Computed values

Compound, Space group, System, Functional, Result
Mn4FeGa, C2/m, (001) surface, r2SCAN, r²SCAN adsorption energy of O -1.38 eV; r²SCAN adsorption energy of C 1.15 eV; carbon adsorption energy minus oxygen adsorption energy with the r2SCAN meta-GGA functional 2.53 eV
Fe5Ge2(01-15) slab, R-3m, slab: large, r2SCAN, r²SCAN adsorption energy of O 0.069 eV